Computed values

Q: What does HSE06 on r2SCAN geometries give for a Ga atom (bonded to 5 O; 3.85 Å from the defect) at an O vacancy holding two H (charge +2; as one H on metal and a hydroxyl; the missing O was bonded to 2 In, 1 Ga and 1 Zn; nearest metals Ga at 2.0 Å, In at 2.2 Å, Zn at 2.5 Å, In at 2.5 Å and Zn at 3.2 Å) in InGaZnO4 in the amorphous state (remark: such values missed their lab check; a learned potential made the glass)?
A: The nuclear quadrupole coupling constant C_Q of ⁷¹Ga is -16.3 MHz.

Q: What does r²SCAN give for a Ga atom (bonded to 5 O at 1.85 to 2.02 Å) in amorphous Ga2O3 (defect-free, quenched sample 3) (remark: such values missed their lab check; a learned potential made the glass)?
A: The nuclear quadrupole coupling constant C_Q of ⁷¹Ga is -19.6 MHz and the electric-field-gradient (EFG) asymmetry η is 0.43.

Task: estimate the LAK on r2SCAN geometries result for a Ga atom (bonded to 4 O; 3.14 Å from the defect) at interstitial H (charge -1; as a hydroxyl; nearest metals Zn at 2.6 Å, In at 2.6 Å, In at 2.7 Å, Ga at 3.0 Å and Ga at 3.1 Å) in amorphous In-Ga-Zn oxide (In:Ga:Zn = 1:3:2) (remark: such values missed their lab check; a learned potential made the glass; metals trap two of the electrons, and in HSE06 such forms are almost never as stable as charge +1).
Answer: nuclear quadrupole coupling constant C_Q of ⁷¹Ga -11.8 MHz

Task: estimate the LAK on r2SCAN geometries result for a Ga atom (bonded to 4 O; 3.36 Å from the defect) at an O vacancy (charge +2; the missing O was bonded to 2 In and 2 Zn; nearest metals Zn at 2.0 Å, In at 2.4 Å, In at 2.4 Å, Zn at 3.0 Å and Ga at 3.4 Å) in a-In–Ga–Zn–O with cation ratio In:Ga:Zn = 1:1:2 (remark: such values missed their lab check; a learned potential made the glass; includes a lasting rearrangement of the glass).
Answer: nuclear quadrupole coupling constant C_Q of ⁷¹Ga -19.7 MHz